{"formula": "discandium carbide", "sg": "P-3m1", "xc": "r2SCAN+D4", "mean atomic volume [A^3/atom]": 17.9}
{"formula": "Cu20NbO12(AsO4)7", "sg": "P1", "xc": "r2SCAN+U", "mean atomic volume [A^3/atom]": 11.7}
{"formula": "Y3C", "sg": "P-3m1", "xc": "r2SCAN+D4", "mean atomic volume [A^3/atom]": 25.7}
{"formula": "Ni7GeSi16", "sg": "Fm-3m", "xc": "r²SCAN", "mean atomic volume [A^3/atom]": 13.7}
{"formula": "Zn2Ga2O5", "sg": "Pbca", "xc": "r²SCAN", "mean atomic volume [A^3/atom]": 10.7}
{"formula": "LuGa(BO3)2", "sg": "R-3", "xc": "r²SCAN", "mean atomic volume [A^3/atom]": 9.9}
{"formula": "La3Ni4P4O2", "sg": "I4/mmm", "xc": "PBEsol", "mean atomic volume [A^3/atom]": 15.7}
{"formula": "VBe15Si16As32", "sg": "I-4", "xc": "r2SCANh", "mean atomic volume [A^3/atom]": 19.1}